Computed values

VASP (PBEsol with hybrid band edges) predicts that ZnO, doped with 10^15.3 cm⁻³ Li, grown at 1200 °C with anion share 0.85 and 10^0 bar of hydrogen, annealed at 950 °C (remark: hydrogen from H2 or its compound with the anion, whichever gives it the lower chemical potential) has a Fermi level at 300 K of 0.510 eV, a log10 of the solubility per cm³ of 21.18 and a supersaturation of -1.66 eV.